We ran DFT (PBEsol) on ScGaN2 (space group P3m1) and found that its mass density is 5.744 g/cc, its nearest-neighbor distance averaged over all atoms is 2.165 angstrom, its a is 3.099 angstrom and its unit-cell edge length c is 14.88 angstrom.
We ran GFN1-xTB (tight binding) on In3GaPAs3 (space group R3m) (+3% [11-20] uniaxial strain, lateral dimensions fixed) and found that its energy relative to the unstrained structure is 5.565 meV per atom and its uniaxial stress (+ tensile, − compressive) is 2.259 GPa.
We ran MACE-MPA-0 (machine-learned potential) on AlPN2 (space group R3m) (remark: without LO-TO splitting) and found that its highest-frequency Γ mode without LO–TO splitting is 616 1/cm.
When alpha-cristobalite SiO2 (space group P41212) is calculated with SevenNet-l3i5 (machine-learned potential), the energy relative to the I-4m2 phase is -28.10 meV per atom.